| crystal | symmetry | system | theory | result |
|---|---|---|---|---|
| Fe2Te | P-3m1 | indium atom occupying an iron lattice site (In(Fe)) (10-fold site), on 1 of 16 sublattice sites | r²SCAN | DOS within ~0.4 eV of E_F 0.534 states/eV per atom; degree of spin polarisation around E_F -32.10 %; net spin magnetisation per cell 43.59 Bohr magnetons; largest local spin magnetic moment μ_spin 3.022 Bohr magnetons |
| PdAu3Al | C2/m | neutral palladium vacancy (V(Pd)), 30 atoms/cell | r²SCAN | DOS within ~0.4 eV of E_F 0.298 states/eV per atom |
| Nb4W5Mo | P4/mmm | tantalum atom occupying a niobium lattice site (Ta(Nb)) (site 1 of 2), Ta doping level: 25% | WC | DOS within ~0.4 eV of E_F 0.586 states/eV per atom |
| Sr2Pd2In3 | C2/m | tin atom occupying an indium lattice site (Sn(In)) (4-fold site), on 1 of 12 sublattice sites | r²SCAN | DOS within ~0.4 eV of E_F 0.469 states/eV per atom |
| V2Ir3Al | P4/mmm | cadmium atom occupying an aluminum lattice site (Cd(Al)), on 1 of 4 sublattice sites | BEEF-vdW | DOS within ~0.4 eV of E_F 0.873 states/eV per atom |
| G-phase Ti6Ni7Al16 | - | cadmium atom occupying an aluminum lattice site (Cd(Al)) (12-fold site), on 1 of 16 sublattice sites | HSE06 | DOS within ~0.4 eV of E_F 0.269 states/eV per atom |
| V3Ru | Fm-3m | neutral ruthenium vacancy (Vac(Ru)), 32 atoms/cell | r²SCAN | DOS within ~0.4 eV of E_F 0.895 states/eV per atom |
| Co2Pt3Ni | P-3m1 | - | PBEsol | DOS within ~0.4 eV of E_F 1.164 states/eV per atom; degree of spin polarisation around E_F -49.15 %; G_H 112.0 GPa; modulus of elasticity (Hill average) 292.6 GPa; C11 452.2 GPa; C12 182.9 GPa |